Compound; Space group; Theory; Remark; Result
orthorhombic ZnBeSi2O6; Ibam; DFT-r2SCAN; -; "me* (DOS) 0.52 m_e; effective conduction band density of states (300 K) 9.5e+18 cm⁻³; energy of the next conduction band above the lowest one 2.33 eV; mh* 2.2 m_e; valence-band density-of-states effective mass 3.4 m_e; valence band effective density of states Nv at 300 K 1.6e+20 cm⁻³"
monoclinic TbMoO4Cl; C2/m; DFT-HSE06; 4f levels left out; computed energy band gap 3.83 eV